Calculated properties

| Compound | Space group | System | Method | Result |
|---|---|---|---|---|
| monoclinic Fe3Ni2Rh2 | No. 12 | - | DFT-r2SCAN | mean atomic volume 12.4 Å³/atom |
| rhombohedral Sr4GeSi | No. 166 | - | DFT-r2SCAN | ⟨q_Bader⟩(Sr) 1.30 e; ⟨q_Bader⟩(Ge) -2.59 e; ⟨q_Bader⟩(Si) -2.61 e |
| tetragonal hafnium silicon selenide (HfSiSe) | No. 129 | - | DFT-r2SCAN | R(450 nm) 38 %; R(550 nm) 34 %; R(633 nm) 32 %; R(650 nm) 32 % |
| monoclinic CuIrF6 | No. 15 | - | r2SCAN+U | ⟨q_Bader⟩(Cu) 1.48 e; ⟨q_Bader⟩(Ir) 2.21 e; ⟨q_Bader⟩(F) -0.62 e |
| Pd2Pt | P-3m1 | - | DFT-r2SCAN | d_NN(Pd–Pd) 2.76 angstrom; d_NN(Pt–Pt) 2.77 angstrom |
| rhombohedral WRu4Ga3 | No. 166 | 99Ru Mössbauer effect | DFT-r2SCAN | average Mössbauer isomer shift (IS) referenced to ruthenium metal -0.47 mm/s |
| triclinic C9H18Cl4N3O2P3 | No. 2 | - | DFT-HSE06 | calculated bandgap 5.86 eV |
| L12 Co3Al | - | - | DFT-r2SCAN | R(450 nm) 55 %; R(550 nm) 49 %; R(633 nm) 60 %; R(650 nm) 61 % |
| orthorhombic Mg2Sn3 | No. 74 | - | DFT-r2SCAN | calculated bandgap 0.00 eV |
| tetragonal Fe2Rh3Zn | No. 123 | - | DFT-r2SCAN | average Bader volume of Fe 10.1 Å^3; average Bader volume of Rh 16.4 Å^3; average Bader volume of Zn 10.8 Å^3 |
| orthorhombic RbKAg2Br4 | No. 23 | - | r2SCAN+rVV10 | electron density-of-states effective mass 0.94 m₀; N_C (300 K) 2.3e+19 cm⁻³; energy separation to the next conduction band 1.53 eV; m_h 0.64 m₀; hole DOS effective mass 0.76 m₀; effective valence band density of states (300 K) 1.6e+19 cm⁻³ |
| rhombohedral Zr6ON | No. 155 | - | DFT-r2SCAN | R(450 nm) 51 %; R(550 nm) 52 %; R(633 nm) 53 %; R(650 nm) 53 % |